Computed values

RPBE on r2SCAN geometries gives a recoiling N atom in GaN [P63mc] (wurtzite structure, bonded to 4 Ga, 192-atom cell at 0 K, kicked about 3° off the line of one of its bonds, towards that neighbour, 3° from pointing at a bonded neighbour, 71° from the c axis, on a line that passes 0.1 Å from the Ga atom 1.9 Å ahead, one trajectory after a recoil of 29.7 eV) (remark: not checked against measurements) a potential energy over the perfect crystal's (at the trajectory's highest frame) of 25.00 eV.

PBEsol ΔSCF on r2SCAN+rVV10 geometries gives an O atom (bonded to C, and to Pd of the surface; accepting an H bond from O) of intact adsorbed acetylacetone (enol) on bare (111)-oriented palladium surface (adsorbed at an areal density of 0.95/nm²) (remark: not checked against measurements) a core-level O 1s binding-energy shift (relative to O bonded to C in gaseous Hacac, after adding the adsorbate-free surface's work function) of -1.51 eV.